Computed values

According to r²SCAN+rVV10 with HSE06 band edges, body-centered cubic niobium(100) on trigonal BaMg2Sb2(10-11), fit 3 (remark: this method failed a lab check: a barrier's change between two metals on one substrate) has an electron injection barrier of 0.533 eV and a hole injection barrier of 0.633 eV.
At the r²SCAN+rVV10 with HSE06 band edges level, P63/mmc Ta3AlC2(0001) on Cmc21 SrBi2Ta2O9(110) (remark: this method failed a lab check: a barrier's change between two metals on one substrate) shows an electron injection barrier of 0.786 eV and a hole injection barrier of 2.95 eV.
At the r²SCAN+rVV10 with HSE06 band edges level, Ag(001) on TeO2(100) (paratellurite structure) shows an electron injection barrier of 1.37 eV.
According to r²SCAN+rVV10 with HSE06 band edges, face-centered cubic platinum(100) on orthorhombic InGaN2(110) [wurtzite (10-10)], fit 4 (remark: this method failed a lab check: a barrier's change between two metals on one substrate) has an electron injection barrier of 0.457 eV and a hole injection barrier of 1.14 eV.